Calculated properties

Y2AlGaO6 (R-3) by revPBE (remark: doubtful: the cell and its end members may not have kept one structure) => energy of mixing from YAlO3 and YGaO3 in the R-3c structure 1.808 meV/atom